First-principles data

formula  system  method  O–H separation at the saddle point for the bond that breaks [Å]  lower bound on the saddle-point imaginary frequency [cm-1]  zero-point correction to the TS energy referenced to the separated reactants [eV]
bare Cu(111) slab  reaction CF3COOH → O2CCF3* + H*, simulation cell cross-section 0.88 nm²  r2SCAN+rVV10  1.45  1057  -0.22